Within a mean-field microkinetic model on rev-vdW-DF2 (worse than guessing on published processes), thermal ALD of Mo on Mo(110) from MoF5, then CH3CH(CH3)OH (doses: 10 Pa for 2 s then 100 Pa for 10 s, with 5 s purges) (remark: this model missed its lab check; no growth of Mo; that may be false, as this functional puts deposition too far uphill) is found to have a net Mo growth per cycle (200 °C) of 0.00 atoms/nm², a net Mo growth per cycle (300 °C) of 0.00 atoms/nm² and a net Mo growth per cycle (400 °C) of 0.00 atoms/nm².